HSE06 gives InZnAgTa [P4mm] (fixed ZrAgZnIn cell) (remark: without LO-TO splitting) a highest-frequency Γ mode without LO–TO splitting of 173 1/cm.
PBEsol gives ordered In₀.₂Ga₀.₈Sb [R3m] (remark: without LO-TO splitting) a highest-frequency Γ mode without LO–TO splitting of 215 1/cm.
HISS gives molybdenum mononitride [P6₃/mmc] (remark: without LO-TO splitting) a highest-frequency Γ mode without LO–TO splitting of 658 1/cm.
r2SCAN gives Ga₂InN₂As [Imm2] (biaxially strained by -0.75% in the (001) plane) (remark: without LO-TO splitting) a highest-frequency Γ mode without LO–TO splitting of 550 1/cm.
PBEsol gives MoScN₃ [Ama2] (biaxially strained by +1.5% in the (100) plane) (remark: without LO-TO splitting) a highest-frequency Γ mode without LO–TO splitting of 895 1/cm.
MACE-MPA-0 (machine-learned potential) gives Co₄MoTi₅ [P4/mmm] (biaxially strained by -0.75% in the (110) plane) (remark: without LO-TO splitting) a highest-frequency Γ mode without LO–TO splitting of 317 1/cm.
PET-MAD-S 1.6 (machine-learned potential) predicts that ordered Sc₀.₅Al₀.₅N [P4/mmm] (biaxially strained by +1.6% in the (001) plane) (remark: without LO-TO splitting) has a highest-frequency Γ mode without LO–TO splitting of 658 1/cm.
vdW-DF3-opt1 gives TlTa₃ [P4/mmm] (at a pressure of 4.5 GPa) (remark: without LO-TO splitting) a highest-frequency Γ mode without LO–TO splitting of 188 1/cm.